Ca1 O6 Pb1 Ti1 Zr1 [I-4] by DFT-r2SCAN (remark: doubtful: the cell and its end members may not have kept one structure) -> mixing energy relative to PbCaTi2O6 and PbCaZr2O6 in the I-42m structure 4.513 meV per atom